compound & case & theory & remark & isotropic ⁶⁹Ga hyperfine coupling [MHz] & principal ⁶⁹Ga hyperfine value (smallest in size) [MHz] & principal ⁶⁹Ga hyperfine value (middle in size) [MHz] & principal ⁶⁹Ga hyperfine value (largest in size) [MHz] \\
\hline
InGaZnO4 with an amorphous structure & Ga atom (neighbours O at 1.81, 1.84 and 1.96 Å; nearest metal Ga at 2.98 Å; 1.98 Å from the defect) with the most spin in its sphere at an O vacancy (charge +1; the missing O was bonded to 1 In, 2 Ga and 1 Zn; nearest metals Ga at 2.0 Å, In at 2.4 Å, Ga at 2.5 Å, Ga at 2.8 Å and Zn at 2.9 Å) & HSE06 on r²SCAN geometries & not checked against measurements; a learned potential made the glass; it may ionize in a larger cell; this method's Ga and In couplings were 30 to 70% too small in two measured radicals; the isotropic part lacks core polarization; this form is never the stable one in HSE06 & 2379 & 2312 & 2314 & 2512 \\